DFT results

formula; system; method; remark; segregation energy from substitutional solution in the NiSi2 bulk (negative when the solute is bound) [eV]
Cu substituting for Ni at the Σ5 (310)[001] symmetric tilt grain boundary in fluorite NiSi2; substituting for Ni 0.2 Å from the boundary plane, one solute atom per 0.92 nm²; r²SCAN; not checked against measurements; -1.45